We ran DFT-HSE06 on GaHg2CuS4 [I-42m] and found that its computed direct band gap is 1.03 eV and its computed E_g (with SOC) is 1.02 eV. When SnAs2O7 [P212121] is calculated with DFT-r2SCAN, the computed direct band gap is 2.76 eV.